Calculated properties

RPBE + transition-state theory with r²SCAN vibrations gives CaSi [Cmcm] (at stoichiometry) (remark: the same calculation in r2SCAN missed its lab check on diffusion in compounds; a lower path may exist) an activation energy for net-transport (non-tracer) diffusion of Ca along the c axis at 300 °C of 2.37 eV, a log10 of the mass-transport (non-tracer) diffusion coefficient of Ca along the c axis in cm²/s at 100 °C of -32.8, a log10 of the mass-transport (non-tracer) diffusion coefficient of Ca along the c axis in cm²/s at 300 °C of -21.7 and a log10 of the mass-transport (non-tracer) diffusion coefficient of Ca along the c axis in cm²/s at 400 °C of -18.6.
RPBE + transition-state theory with r²SCAN vibrations gives Al4Ca [I4/mmm] (at stoichiometry) (remark: the same calculation in r2SCAN missed its lab check on diffusion in compounds; a lower path may exist) an activation energy for net-transport (non-tracer) diffusion of Ca along the c axis at 300 °C of 4.14 eV, a log10 of the mass-transport (non-tracer) diffusion coefficient of Ca along the c axis in cm²/s at 100 °C of -52.1, a log10 of the mass-transport (non-tracer) diffusion coefficient of Ca along the c axis in cm²/s at 300 °C of -32.8 and a log10 of the mass-transport (non-tracer) diffusion coefficient of Ca along the c axis in cm²/s at 400 °C of -27.4.